- CO leaving (H3C)3Si-OCF: OrbMol (a learned potential, on PBE0 structures) reaction energy -2.134 eV
- the reaction of HF with F2Si in an H-capped Si3O3 ring: CCSD(T) (PySCF, basis: def2-TZVPD, threshold: 0.0001) reaction energy -0.462 eV
- SiF2 leaving F2(H3SiO)Si-SiF3: MP2 (Psi4) reaction energy 1.215 eV
- H₃Si-OCH₃ undergoing exchange with COF₂: CCSD(T) at the basis limit reaction energy -1.007 eV
- the reaction of HF with (HO)3Si-OSi(OH)3: CCSD(T) (Psi4, jul-cc-pV(D+d)Z) reaction energy -0.043 eV
- the reaction of HF with (H3C)3Si-OH: CCSD(T) (Psi4, jul-cc-pV(D+d)Z) reaction energy -0.530 eV
- reaction of F₃Si-OSi(OH)₃ with one HF molecule: CCSD(T) at the basis limit reaction energy -0.055 eV
- elimination of CF₃COF from F₃Si-OCF₂CF₃: CCSD(T) (PySCF, jul-cc-pV(D+d)Z) reaction energy -0.139 eV